DFT results

reactant complex (RC) for the ligand-exchange reaction MoO$_2$Br$_2$ + AlI$_3$ → MoO$_2$BrI + AlBrI$_2$ in the gas phase, singlet; PBE0-D3(BJ)//ωB97X-D3(BJ) (remark: not checked against measurements); enthalpy minus the summed enthalpies of the isolated reactants, all at 298 K -81.4 kJ mol⁻¹